ordered RuNiSi0.5Ge0.5 (P3m1), (11-20)-oriented surface, slab thickness = 4.1 Å / DFT-PBE / surface energy 1.64 J/m2
Zr2Ni (I4/mcm), (101) surface, 4.0 Å film / EAM (force field) / surface energy 1.96 J/m2
PtNiCuAl3 (P4mm), (1 1 0)-oriented surface, slab thickness = 4.2 Å / DFT-r2SCAN / surface energy 1.33 J/m2
3C-Ag, (1 1 1)-oriented surface, slab thickness = 7.2 Å / revPBE (remark: doubtful: it includes the strain energy of another functional's geometry) / surface energy 0.59 J/m2; vs observed: Ag (Fm-3m): mean surface energy = 1.14 J/m² (crystal-vapour)
ordered Ga0.75Al0.25As (P3m1), (11-20)-oriented surface, slab thickness = 10.1 Å / DFT-PBEsol (remark: doubtful: it includes the strain energy of another functional's geometry) / surface energy 0.66 J/m2
HfPtBi (I4mm), (1 1 0)-oriented surface, slab thickness = 4.8 Å / DFT-PBE / surface energy 0.97 J/m2
ZnSnSb2 (P-4m2), (0 0 1)-oriented surface, slab thickness = 4.7 Å / DFT-PBEsol / surface energy 0.22 J/m2
B32 NaTl, (0 0 1)-oriented surface, slab thickness = 15.0 Å / PET-MAD-S 1.6 (machine-learned potential) / surface energy 0.42 J/m2
ordered Mg0.25Zn0.75O (Amm2), (0 1 0)-oriented surface, slab thickness = 3.9 Å / rigid-ion Morse (force field) (remark: doubtful: the cell's symmetry or starting geometry may have kept it from a lower structure) / surface energy 3.05 J/m2
Li3GaAl2O6 (C2/m), (1 0 0)-oriented surface, slab thickness = 13.0 Å / DFT (LDA) (remark: doubtful: it includes the strain energy of another functional's geometry) / surface energy 2.49 J/m2
stishovite (SiO2) (P42/mnm), (001) surface, 4.0 Å film / DFT-PBE (remark: doubtful: it includes the strain energy of another functional's geometry) / surface energy 2.87 J/m2; vs observed: SiO2 (phase not stated): mean surface energy = 0.287 J/m²
MoCrC2 (P-3m1), (10-10)-oriented surface, slab thickness = 9.7 Å / SevenNet-0 (machine-learned potential) / surface energy 1.49 J/m2
BaNi2As2 (C2/m), (0 0 1)-oriented surface, slab thickness = 3.9 Å / DFT-PBE / surface energy 0.59 J/m2
C40 VSi2 (P6_422), (0001)-oriented surface, slab thickness = 10.6 Å / DFT-PBEsol / surface energy 2.37 J/m2
InGa2As3 (Imm2), (1 0 0)-oriented surface, slab thickness = 8.1 Å / DFT-PBE (remark: doubtful: it includes the strain energy of another functional's geometry) / surface energy 0.47 J/m2
bcc Mo, (1 1 0)-oriented surface, slab thickness = 11.2 Å / DFT (LDA) / surface energy 3.43 J/m2; vs observed: Mo (Im-3m): mean surface energy = 1.96 J/m² (solid-vapor, at the melting point)